Task: estimate the HSE06 result for Zn_Te[0] (site 3 of 4) in Cd5Zn2Se3Te4 (P1) (28-atom supercell).
Answer: computed widest DOS gap near the Fermi level EF 0.803 eV and computed energy gap between occupied and unoccupied states 0.803 eV